AlCu [P4/mmm, tetragonal], neutral vacancy on the copper sublattice (VCu), 32-atom cell by PBE+D3 => density of states within about 0.4 eV of the Fermi energy 0.298 states/eV per atom
LuBi, thin (001)-oriented layer, about 12 Å thick, with Sb for the outermost Bi by GGA-PBE => work function Φ 4.01 eV
Bi4O4IBr3 [Pm, monoclinic] by GGA-PBEsol => mean electronic dielectric constant ε_∞ 7.118, mean long-wavelength refractive index 2.668
akdalaite (HAl5O8), substitutional zinc impurity at the aluminum site (ZnAl) (site 2 of 3), 1 in 10 by GGA-PBE => total spin magnetic moment of the cell 1 μ_B, highest spin magnetic moment among all atomic sites 0.189 μ_B